Simulation summary

Q: What does HSE06 on r2SCAN geometries give for an O atom (bonded to 3 In and 1 Ga; to 2 In, 1 Ga and 1 Zn without the defect; 2.79 Å from the defect) at an O vacancy holding two H (charge 0; as two H on metals; the missing O was bonded to 1 In, 1 Ga and 1 Zn; nearest metals Zn at 1.5 Å, Ga at 2.0 Å, In at 2.2 Å, Ga at 2.8 Å and Zn at 3.7 Å) in amorphous In-Ga-Zn oxide (In:Ga:Zn = 2:1:1) (remark: such values missed their lab check; a learned potential made the glass)?
A: The quadrupole coupling C_Q of ¹⁷O is 5.09 MHz.

Task: estimate the r²SCAN result for a Ga atom (bonded to 5 O; 3.43 Å from the defect) at an O vacancy holding one H (charge +1; as H on metal; the missing O was bonded to 3 Ga; nearest metals Ga at 1.8 Å, Ga at 2.0 Å, Ga at 2.0 Å, Zn at 3.2 Å and Ga at 3.4 Å) in amorphous Ga-Zn-O with Ga:Zn = 5:1 (remark: not checked against measurements; a learned potential made the glass; includes a lasting rearrangement of the glass; without the cell's charged background, about 0.2 eV higher per unit of positive charge; with the core hole its sign may differ).
Answer: initial-state Ga 1s binding-energy shift (relative to its element's mean in the defect-free film) -0.58 eV and initial-state Ga 1s binding-energy shift (relative to the same atom without the defect) -0.45 eV

Task: estimate the rev-vdW-DF2 result for the dissociation of adsorbed MoF into adsorbed Mo and F on Mo(111) (remark: this method missed its lab check).
Answer: activation barrier from the adsorbed reactant 0.48 eV

Task: estimate the r2SCAN ΔSCF result for Li substituting for Al (LiAl) in wurtzite aluminium nitride (charge -2, atom: N with 3 Al at 1.81 to 1.82 Å and 1 Li at 2.02 Å, 2.0 Å from the defect) (remark: such values missed their lab check).
Answer: core-level N 1s binding-energy shift (relative to the perfect crystal) -2.14 eV, initial-state part of the N 1s shift (relative to the perfect crystal) -2.11 eV and final-state (screening) part of the N 1s shift (relative to the perfect crystal) -0.03 eV

Task: estimate the r²SCAN result for Ta substituting for Ga (TaGa) in ZB gallium(III) arsenide (remark: the spin is unsure).
Answer: unpaired electrons (charge +2) 0.0, unpaired electrons (charge +1) 1, unpaired electrons (charge 0) 2, local moment on the Ta atom (charge +1, in its PAW sphere) 0.64 μB and local moment on the Ta atom (charge 0, in its PAW sphere) 1.16 μB

Q: What does PBEsol ΔSCF on HSE06 geometries give for an O atom (bonded to 3 Hf at 2.07 to 2.10 Å; 2.8 Å from the defect's centre; 3.2 Å into the monoclinic HfO2 from the interface) at an O vacancy with added 2 H (charge 0; 1.2 Å into the monoclinic HfO2 from the interface) in a stack of m-HfO2(001) on a-SiO2 (remark: atoms' shifts narrowly missed their lab check; one small model of the interface)?
A: The core-level O 1s binding-energy shift (relative to the mean line inside the monoclinic HfO2 without the defect) is 0.04 eV, the initial-state part of the O 1s shift (relative to the mean line inside the monoclinic HfO2 without the defect) is 0.07 eV and the final-state (screening) part of the O 1s shift (relative to the mean line inside the monoclinic HfO2 without the defect) is -0.03 eV.

Task: estimate the GGA-PBEsol result for In substituting for Si (InSi) in CaF2-type cobalt disilicide (remark: not checked against measurements).
Answer: change in formation energy at a hydrostatic volume change of -1.5% 188 meV, change in formation energy at a hydrostatic volume change of +1.5% -182 meV, change in formation energy at -2% biaxial strain in the (001) plane 199 meV, change in formation energy at +2% biaxial strain in the (001) plane -180 meV, change in formation energy at -1% strain under uniaxial stress along [100] 31 meV and change in formation energy at +1% strain under uniaxial stress along [100] -29 meV

Task: estimate the ωB97X-D3(BJ) result for gaseous Hf(MeCp)(NMe2)2 (name: bis(dimethylamido)(methylcyclopentadienyl)hafnium).
Answer: Hirshfeld charge on the Hf atom 0.47 e, Hirshfeld charge on the methylcyclopentadienyl ligand -0.09 e, least positive Hirshfeld charge on one dimethylamido ligand -0.20 e, most positive Hirshfeld charge on one dimethylamido ligand -0.18 e, Hirshfeld spin population on the Hf atom 0.81 and Hirshfeld spin population on the methylcyclopentadienyl ligand 0.14

Q: What does ωB97M-V//r2SCAN+rVV10 give for CF4 adsorbed on bare MgO(100) (coverage 0.71 per nm², intact) (remark: not checked against measurements)?
A: The adsorption energy (negative if bound) is -0.26 eV.

Q: What does r²SCAN give for an O atom (bonded to 1 H at 0.97 Å, 1 Ti at 2.00 Å and 1 Hf at 2.39 Å; bonded to the added H; 2.1 Å into the amorphous HfO2 from the electrode's outer plane) at interstitial H (2.4 Å into the amorphous HfO2 from the electrode's outer plane) in a stack of TiN(001)/a-HfO2/TiN(001) stack with 5.2 extra O atoms per nm² (remark: one small model of the interface; the stack has a lower, rebuilt form)?
A: The Bader charge of O (ground state) is -1.25 e and the gain of electrons on the atom with a core hole (in the bands within about 1 eV of the Fermi level) is 0.00.

Q: What does rev-vdW-DF2 give for a vacancy of S beside a vacancy of S across the layer in free-standing monolayer 1T-ZrS2 (remark: depends on the cell's size; the same atoms are lower as another defect; not checked against measurements)?
A: The binding energy (positive if they attract) (between neutral defects) is -0.66 eV.

Q: What does LAK ΔSCF on r2SCAN geometries give for amorphous InGaZnO4 of low density (4.75 g/cm³) (defect-free, quenched sample 4) (remark: such values missed their lab check; a learned potential made the glass)?
A: The change in the mean binding-energy difference O 1s less In 3d (relative to crystalline In2O3) is 0.08 eV, the change in the mean binding-energy difference O 1s less Ga 2p (relative to crystalline β-Ga2O3) is -0.10 eV and the change in the mean binding-energy difference O 1s less Zn 2p (relative to crystalline ZnO) is -0.19 eV.